DFT results

At the r2SCAN level, Mg3IrO6 (R-3) shows a bulk modulus divided by modulus of rigidity of 2.08, a longitudinal speed of sound of 6.54 km/s, a transverse speed of sound of 3.54 km/s, an average speed of sound of 3.95 km/s, a Debye temperature (Θ_D) of 532 K and a minimum phonon thermal conductivity of 1.5 W/m-K.

According to r2SCAN, Al7Au2Y3 (Cmmm) has a lightness in the CIE L*a*b* color space of 77, an a* of -2, a colour coordinate b* of 0.00 and a chroma (C*_ab) of 2.

According to r²SCAN+U, CeKO2 (R-3m) has an electron effective mass in the ab plane of 0.98 m₀ and an electron effective mass along c of 0.71 m₀.

According to r2SCAN, CoMg2Zr (P4mm) has a reflectance (λ = 450 nm) of 55 %, a reflectance (λ = 550 nm) of 51 %, a reflectance (λ = 633 nm) of 54 % and a reflectance (λ = 650 nm) of 54 %.

At the r²SCAN+rVV10 level, C10H17ON (P1) shows a magnitude of e²qQ/h at the N site of 3.57 MHz and a highest-frequency N NQR line of 2.70 MHz.

At the r2SCAN level, Ba4FKO14Ti5 (P4/mmm) shows an O 2p orbital occupancy per atom of 5.1, a VBM-referenced center of mass of the occupied O 2p partial DOS of -2.57 eV, a F 2p orbital occupancy per atom of 5.7 and a VBM-referenced center of mass of the occupied F 2p partial DOS of -4.78 eV.

According to r²SCAN+rVV10, LiPuSnCl6 (P-31c) has a magnetic moment per atom of 0.56 μB per atom.

According to r2SCAN, Ca3Ga4Ni4 (I-43m) (remark: metallic, and in good metals electrons carry most of the heat) has a carrier thermal conductivity at room temperature according to the Wiedemann–Franz law of 21 W/m-K, a bulk modulus divided by modulus of rigidity of 2.15, a longitudinal speed of sound of 5.14 km/s, a transverse speed of sound of 2.75 km/s, an average speed of sound of 3.07 km/s, a Debye temperature (Θ_D) of 350 K and a minimum phonon thermal conductivity of 0.87 W/m-K.